First-principles data

Within MACE-MPA-0 (machine-learned potential), WAu3 in Fm-3m (remark: doubtful: the cell and its end members may not have kept one structure) is found to have a ΔH_mix from the Im-3m end members W and Au of 519.4 meV per atom. Within MACE-MPA-0 (machine-learned potential), W3Au in Fm-3m (remark: doubtful: the cell and its end members may not have kept one structure) is found to have a ΔH_mix from the Im-3m end members W and Au of 543.0 meV per atom.